First-principles data

At the r2SCAN level, RhNaRb$_{2}$F$_{6}$ in Fm$\bar{3}$m, #225 shows a V$_{zz}$(Rb) of 0.00 ×10²¹ V/m², a V$_{zz}$(Na) of 0.00 ×10²¹ V/m², a V$_{zz}$(Rh) of 0.00 ×10²¹ V/m², a V$_{zz}$(F) of 14.3 ×10²¹ V/m² and a F quadrupolar asymmetry parameter η$_{Q}$ of 0.00.